Computed values

Ba2Ag5BiS6 (barium silver bismuth sulfide) (C2/m, #12), Se_{S} center (next to 1 Ag, 3 Ba and 2 Bi), 1 in 18; r2SCAN meta-GGA; a: 13.88 Å; b: 4.248 Å; lattice constant c: 11.36 Å; mean dopant–neighbour distance over the 6 closest atoms: 3.090 Å; relative change in volume per atom: 0.525 %
La2Zn5Al3 (P-4m2), neutral He interstitial, 30-atom cell; r2SCAN meta-GGA; maximum displacement of a host atom from its unrelaxed position: 0.286 Å
ordered Hf1.5Ti1.5CN2 (P4mm, #99), Se_{N} center (site 3 of 4), 1 in 16; HSE06 hybrid DFT (remark: doubtful); substitutional energy: 3.17 eV
V2W2CN3 (Fmm2), P substituting for N (next to 4 V and 2 W), 1 in 9; r2SCAN meta-GGA; a: 5.561 Å; b: 5.730 Å; lattice constant c: 9.855 Å; mean dopant–neighbour distance over the 6 closest atoms: 2.252 Å; relative change in volume per atom: 3.874 %
SnS2 (tin sulfide) (I-42d, #122); MS0; V/N: 29.6 Å^3/atom
MnGeSe4 (P2/m, #10), two-dimensional structure, 2 layers; HSE06 hybrid DFT; calculated VBM–CBM gap: 0.00 eV
Ti-Cu-Al compound TiCu2Al (P63/mmc, #194), Mn_{Cu} center, 1 in 16; r2SCAN meta-GGA; substitutional energy: 0.71 eV
CaGeO3 perovskite (Pnma), Se substituting for O (4-fold site), 1 in 24; r2SCAN meta-GGA; substitutional energy: 6.36 eV
NaMoF6 (Fm-3m), (001) surface, 8.4 Å film; MACE-MPA-0 (machine-learned potential); specific surface energy: 0.13 J/m^2
Cu2SnBr6 (copper tin bromide) (R-3, #148); TM; electron effective mass: 0.29 m_e
Hf2Ti2Se5Te3 (Pm); r2SCAN meta-GGA (remark: doubtful: it includes the strain energy of another functional's geometry); heat of formation: -1.21 eV per atom
ZrIBr2 (Ama2, #40), Cl_{I} center, 1 in 8; r²SCAN+D3(BJ) (remark: doubtful: the cells may differ in a second way, such as a distortion that only some of them made, so their differences needn't come from the stated change); density of states N(E) averaged over approximately EF ± 0.4 eV: 0.302 states/eV per atom
AgZnGaTe3 (silver zinc gallium telluride) (Cm, #8), (010)-oriented surface, 10.8 Å film; PBEsol+D3(BJ); calculated VBM–CBM gap: 1.22 eV
Sc2Co3Si (scandium cobalt silicide) (P63/mmc, #194), (10-10)-oriented surface, 4.3 Å film; r2SCAN meta-GGA (remark: doubtful); work function φ: 3.45 eV
La8SiSb5Bi2 (I-42d, #122), far pair; vdW-DF-cx (remark: doubtful: it includes the strain energy of another functional's geometry); defect pairing energy (negative when pairing is favourable): 0.001 eV
ordered In0.375Ga0.25Al0.375As (P222, #16), Cd_{In} center (site 2 of 3), 1 in 6; DFT-LDA (remark: doubtful: it includes the strain energy of another functional's geometry); substitutional energy: 0.88 eV
GeSe, Al substituting for Ge in a sheet, 6.25% Al; r2SCAN meta-GGA (remark: doubtful); conduction band minimum below the vacuum level: 3.47 eV
Ti5Mo3N4 (titanium molybdenum nitride) (Pmm2, #25), W_{Mo} center (site 1 of 3), 1 in 6; r2SCAN meta-GGA; a: 4.157 Å; b: 4.269 Å; lattice constant c: 8.255 Å; mean dopant–neighbour distance over the 3 closest atoms: 2.088 Å; relative change in volume per atom: -0.377 %
Gd-Cu compound GdCu2 (Fd-3m, #227); r2SCAN meta-GGA; density of states N(E) averaged over approximately EF ± 0.4 eV: 0.728 states/eV per atom; spin polarization around the Fermi energy: 6.66 %; largest local spin magnetic moment μ_spin: 6.982 Bohr magnetons
Cu2GeS2Te (Imm2); PET-OMat-S (machine-learned potential); Hill shear modulus: 30.19 GPa; polycrystalline Young's modulus (Hill): 78.19 GPa; VRH Poisson's ratio: 0.295; longitudinal wave velocity of the polycrystalline aggregate: 4.520 km/s; vt (polycrystal): 2.438 km/s; θD^el: 292.2 K
GaCuSi2O6 (R3, #146), V_{O}⁰ center (next to 1 Ga and 2 Si), 40-atom cell, from the pure elements; PBEsol+D3(BJ) (remark: doubtful: it includes the strain energy of another functional's geometry); E_f: 4.85 eV
Y3GeTe2 (Immm, #71); HISS; density of states N(E) averaged over approximately EF ± 0.2 eV: 0.273 states/eV per atom
NaHS (R3m, #160), Sb_{S} center, 1 in 12; HSE06 hybrid DFT; calculated widest gap in the density of states around EF: 2.366 eV; calculated energy gap between occupied and unoccupied states: 0.000 eV; total spin moment per cell: 1 Bohr magnetons; largest local spin magnetic moment μ_spin: 0.530 Bohr magnetons
Ba-Mg-In compound BaMgIn3 (I-4m2, #119); DFT (PBEsol); calculated VBM–CBM gap: 0.00 eV